Calculated properties

Compound, Functional, Remark, Forward energy barrier measured from the nearest reactant-side minimum along the reaction path [eV], Reverse barrier height measured from the first local minimum past the saddle point [eV]
reaction AlH3* + CuCl* → AlH3Cl* + Cu* on θ-CuAl2(101), non-spin-polarized r2SCAN+rVV10//rev-vdW-DF2 in VASP, the same calculation in rev-vdW-DF2 missed its lab check; these minima needn't be the lowest, 0.256, 0.006